Computed values

r2SCAN+rVV10 gives bare Cu(111) a work function of 4.9 eV.
LDA predicts that In-substituted wurtzite Al0.67Sc0.33N (12.5% cation-site substitution) (stress-free, one quasi-random Al26Sc16In6N48 cell, uniform polarization reversal through the layered hexagonal structure) (remark: not checked against measurements) has a switching barrier of 76.8 meV per formula unit, an energy of the reversed state relative to the start, with the dopants left in place of 6.6 meV per formula unit and a spontaneous polarization (half the charge switched along c) of 109.2 μC/cm².
LAK on r2SCAN geometries gives an O atom (bonded to 1 Ga and 2 Zn; 2.93 Å from the defect) at interstitial H (charge -1; as H on metal; nearest metals Zn at 1.6 Å, In at 2.0 Å, Zn at 2.5 Å, Zn at 2.5 Å and Ga at 3.0 Å) in glassy InGaZnO4 (remark: such values missed their lab check; a learned potential made the glass; usually not the lowest form at this charge; the sign means little, as η is near 1) a quadrupole coupling C_Q of ¹⁷O of -3.25 MHz.
HSE06-D3(BJ)//r2SCAN+rVV10 predicts that an inhibitor layer of CF3C2H4SH (bound by CF3C2H4SH + OH* → C3H4SF3* + H2O) on amorphous Al2O3 with 7.2×10¹⁴ OH/cm² (1.11 nm² cell) (remark: r2SCAN+rVV10 missed its lab check on layers' densities and losses; one patch of a glass that a learned potential made; the slab has a lower form) has a reaction energy per added molecule (from 0 to 0.9 per nm²) of -0.19 eV and a reaction energy per added molecule (from 0.9 to 1.8 per nm²) of -0.21 eV.